Simulation summary

rhombohedral aluminum fluoride, Sn-for-Al substitution (SnAl), μ<sub>i</sub> = μ<sub>i</sub>(pure element) for every species | r²SCAN with HSE06 band edges (remark: not checked against measurements) | E<sub>form</sub> (E<sub>F</sub> at midgap) 6.08 eV | stable charge state q at midgap E<sub>F</sub> 1 e
polar orthorhombic hafnium oxide (No. 29), Gd-for-Hf substitution (GdHf), μ<sub>i</sub> = μ<sub>i</sub>(pure element) for every species | rev-vdW-DF2 with HSE06 band edges (remark: the guest's 4f shell is frozen; not checked against measurements) | E<sub>form</sub> (E<sub>F</sub> at midgap) 0.90 eV | stable charge state q at midgap E<sub>F</sub> -1 e
wurtzite cadmium sulfide (No. 186), Sb-for-Cd substitution (SbCd), μ<sub>i</sub> = μ<sub>i</sub>(pure element) for every species | HSE06 (remark: not checked against measurements) | E<sub>form</sub> (E<sub>F</sub> at midgap) 2.02 eV | stable charge state q at midgap E<sub>F</sub> 1 e | defect formation energy at the valence band maximum (q = +3) 0.17 eV | defect formation energy at the valence band maximum (q = +2) 0.45 eV | defect formation energy at the valence band maximum (q = +1) 0.90 eV
zinc telluride, W at an interstitial site (W<sub>i</sub>), μ<sub>i</sub> = μ<sub>i</sub>(pure element) for every species | HSE06 (remark: a lower state may be missing; a hybrid suits this metal reservoir poorly; not checked against measurements) | E<sub>form</sub> (E<sub>F</sub> at midgap) 5.48 eV | stable charge state q at midgap E<sub>F</sub> 1 e | defect formation energy at the valence band maximum (q = +3) 3.16 eV | defect formation energy at the valence band maximum (q = +2) 3.44 eV | defect formation energy at the valence band maximum (q = +1) 4.32 eV | defect formation energy at the valence band maximum (q = 0) 5.78 eV
cuprite (cuprous oxide), As-for-Cu substitution (AsCu), μ<sub>i</sub> = μ<sub>i</sub>(pure element) for every species | r²SCAN with HSE06 band edges (remark: not checked against measurements) | E<sub>form</sub> (E<sub>F</sub> at midgap) 1.45 eV | stable charge state q at midgap E<sub>F</sub> 0.00 e
alpha-arsenic telluride, Na-for-As substitution (NaAs), 4i Wyckoff site, 3 Te neighbours, mean distance 2.66 Å, chemical potentials set to the elemental phases | rev-vdW-DF2 with HSE06 band edges (remark: a lower state may be missing; not checked against measurements) | E<sub>form</sub> (E<sub>F</sub> at midgap) -0.75 eV | stable charge state q at midgap E<sub>F</sub> -2 e
α-germanium telluride, Ni at an interstitial site (Ni<sub>i</sub>), μ<sub>i</sub> = μ<sub>i</sub>(pure element) for every species | r²SCAN+rVV10 with HSE06 band edges (remark: a lower state may be missing; not checked against measurements) | E<sub>form</sub> (E<sub>F</sub> at midgap) 0.69 eV | stable charge state q at midgap E<sub>F</sub> 0.00 e
zinc blende boron phosphide, Cr-for-B substitution (CrB), μ<sub>i</sub> = μ<sub>i</sub>(pure element) for every species | r²SCAN with HSE06 band edges (remark: not checked against measurements) | E<sub>form</sub> (E<sub>F</sub> at midgap) 3.76 eV | stable charge state q at midgap E<sub>F</sub> 1 e
aluminum antimonide, Ni-for-Al substitution (NiAl), μ<sub>i</sub> = μ<sub>i</sub>(pure element) for every species | rev-vdW-DF2 with HSE06 band edges (remark: not checked against measurements) | E<sub>form</sub> (E<sub>F</sub> at midgap) 1.53 eV | stable charge state q at midgap E<sub>F</sub> -1 e
α-silicon nitride (No. 159), C at an interstitial site (C<sub>i</sub>), μ<sub>i</sub> = μ<sub>i</sub>(pure element) for every species | rev-vdW-DF2 with HSE06 band edges (remark: a lower state may be missing; not checked against measurements) | E<sub>form</sub> (E<sub>F</sub> at midgap) 6.09 eV | stable charge state q at midgap E<sub>F</sub> 0.00 e
LiNbO3-type lithium tantalate, Al-for-Ta substitution (AlTa), μ<sub>i</sub> = μ<sub>i</sub>(pure element) for every species | r²SCAN with HSE06 band edges (remark: not checked against measurements) | E<sub>form</sub> (E<sub>F</sub> at midgap) 2.81 eV | stable charge state q at midgap E<sub>F</sub> -2 e
polar orthorhombic zirconia, P-for-Zr substitution (PZr), μ<sub>i</sub> = μ<sub>i</sub>(pure element) for every species | rev-vdW-DF2 with HSE06 band edges (remark: not checked against measurements) | E<sub>form</sub> (E<sub>F</sub> at midgap) 6.54 eV | stable charge state q at midgap E<sub>F</sub> 1 e
tetragonal rutile tin dioxide, Li-for-Sn substitution (LiSn), μ<sub>i</sub> = μ<sub>i</sub>(pure element) for every species | r²SCAN with HSE06 band edges (remark: not checked against measurements) | E<sub>form</sub> (E<sub>F</sub> at midgap) 6.83 eV | stable charge state q at midgap E<sub>F</sub> -1 e
hexagonal La2O3 (P-3m1), Ta on La's site, with the pure elements as reservoirs | HSE06 (remark: a hybrid suits this metal reservoir poorly; not checked against measurements) | E<sub>form</sub> (E<sub>F</sub> at midgap) 0.90 eV | stable charge state q at midgap E<sub>F</sub> 2 e | defect formation energy at the valence band maximum (q = +2) -4.38 eV | defect formation energy at the valence band maximum (q = 0) 4.25 eV | defect formation energy at the valence band maximum (q = -2) 13.67 eV | defect formation energy at the valence band maximum (q = -3) 18.44 eV
cubic dysprosium oxide, F-for-O substitution (FO), μ<sub>i</sub> = μ<sub>i</sub>(pure element) for every species | r²SCAN with HSE06 band edges (remark: the guest's 4f shell is frozen; not checked against measurements) | E<sub>form</sub> (E<sub>F</sub> at midgap) -1.21 eV | stable charge state q at midgap E<sub>F</sub> 1 e
ferroelectric strontium bismuth tantalate, Pb-for-Bi substitution (PbBi), μ<sub>i</sub> = μ<sub>i</sub>(pure element) for every species | r²SCAN with HSE06 band edges (remark: not checked against measurements) | E<sub>form</sub> (E<sub>F</sub> at midgap) 0.57 eV | stable charge state q at midgap E<sub>F</sub> -1 e
boron carbide (No. 8), Si at an interstitial site (Si<sub>i</sub>), μ<sub>i</sub> = μ<sub>i</sub>(pure element) for every species | r²SCAN with HSE06 band edges (remark: a lower state may be missing; the guest may have taken a host atom's site; not checked against measurements) | E<sub>form</sub> (E<sub>F</sub> at midgap) 6.13 eV | stable charge state q at midgap E<sub>F</sub> 0.00 e
gallium arsenide, Sc-for-Ga substitution (ScGa), μ<sub>i</sub> = μ<sub>i</sub>(pure element) for every species | r²SCAN with HSE06 band edges (remark: not checked against measurements) | E<sub>form</sub> (E<sub>F</sub> at midgap) -0.63 eV | stable charge state q at midgap E<sub>F</sub> 0.00 e
α-quartz germanium dioxide (No. 152), B-for-O substitution (BO), μ<sub>i</sub> = μ<sub>i</sub>(pure element) for every species | r²SCAN with HSE06 band edges (remark: not checked against measurements) | E<sub>form</sub> (E<sub>F</sub> at midgap) 3.06 eV | stable charge state q at midgap E<sub>F</sub> 1 e
zinc oxide, As at an interstitial site (As<sub>i</sub>), μ<sub>i</sub> = μ<sub>i</sub>(pure element) for every species | HSE06 (remark: a lower state may be missing; not checked against measurements) | E<sub>form</sub> (E<sub>F</sub> at midgap) 2.94 eV | stable charge state q at midgap E<sub>F</sub> 3 e | defect formation energy at the valence band maximum (q = +3) -0.88 eV | defect formation energy at the valence band maximum (q = +1) 3.04 eV | defect formation energy at the valence band maximum (q = 0) 5.19 eV
α-beryllium oxide, Mg at an interstitial site (Mg<sub>i</sub>), μ<sub>i</sub> = μ<sub>i</sub>(pure element) for every species | r²SCAN with HSE06 band edges (remark: a lower state may be missing; not checked against measurements) | E<sub>form</sub> (E<sub>F</sub> at midgap) 5.89 eV | stable charge state q at midgap E<sub>F</sub> 2 e
t-tellurium, Zn at an interstitial site (Zn<sub>i</sub>), μ<sub>i</sub> = μ<sub>i</sub>(pure element) for every species | HSE06 (remark: an unsure finite-size correction; a lower state may be missing; not checked against measurements) | E<sub>form</sub> (E<sub>F</sub> at midgap) 0.72 eV | stable charge state q at midgap E<sub>F</sub> 0.00 e | defect formation energy at the valence band maximum (q = +2) 0.01 eV | defect formation energy at the valence band maximum (q = 0) 0.72 eV
YAG (Y3Al5O12) (Ia-3d), As on Al's site, on the 16a site with 6 O neighbours at a mean 1.92 Å, with the pure elements as reservoirs | rev-vdW-DF2 with HSE06 band edges (remark: not checked against measurements) | E<sub>form</sub> (E<sub>F</sub> at midgap) 6.32 eV | stable charge state q at midgap E<sub>F</sub> 2 e
2H-tungsten diselenide, Zn-for-W substitution (ZnW), μ<sub>i</sub> = μ<sub>i</sub>(pure element) for every species | r²SCAN+rVV10 with HSE06 band edges (remark: not checked against measurements) | E<sub>form</sub> (E<sub>F</sub> at midgap) 3.73 eV | stable charge state q at midgap E<sub>F</sub> -1 e